Q: What does DFT-r2SCAN give for Sr2Si5N8 in No. 31?
A: The ⟨V_Bader⟩(Sr) is 17.5 Å^3, the ⟨V_Bader⟩(Si) is 3.2 Å^3 and the ⟨V_Bader⟩(N) is 16.4 Å^3.

Task: estimate the DFT-r2SCAN result for Sr3TaN3 in No. 176.
Answer: E_hull 92 meV atom⁻¹, cohesive energy per atom 5.03 eV atom⁻¹, density 5.44 g/cc and spin-orbit-corrected formation energy per atom -1.070 eV atom⁻¹